First-principles data

Formula, Symmetry, System, Theory, Remark, Result
W2MoSi6, C222, (100) plane strained biaxially by +2.4%, r²SCAN, doubtful: so small a gap may close between the k-points, computed energy band gap 0.03 eV
Ge5Si9, R3m, -, GFN1-xTB (tight binding), -, reciprocal of the direction-averaged inverse hole effective mass 0.218 m0
AlNbO4, Pnc2, (100) plane strained biaxially by -2.25%, PBE, without LO-TO splitting, maximum zone-center phonon frequency (no LO-TO splitting) 876 cm-1
InAgSe, P4/mmm, -, SevenNet-l3i5 (machine-learned potential), without LO-TO splitting, maximum zone-center phonon frequency (no LO-TO splitting) 145 cm-1
Y3Sc2InN6, P3m1, -, PBEsol, -, bulk modulus 183 GPa
WMoS2Se2, P3m1, "+3% equibiaxial strain in (0001), other strain components zero", PBE+D3(BJ), -, ⟨dNN⟩ 2.471 angstrom; minimum distance from W to its nearest neighbors 2.435 angstrom; first-shell W bond distance (max.) 2.550 angstrom
InSbSTe2, R3m, -, PET-MAD-S 1.6+D3(BJ) (machine-learned potential), -, minimum optical phonon frequency ω_min at the Γ point (imaginary modes negative) 29.81 cm-1
WMoAl10, P312, -1.5% axial strain in the [11-20] direction, PBEsol, -, "density of states N(E) averaged over approximately EF ± 0.4 eV 0.182 states/eV per atom; energy relative to the unstrained structure 2.630 meV/atom; uniaxial stress (+ tensile, − compressive) -3.684 GPa"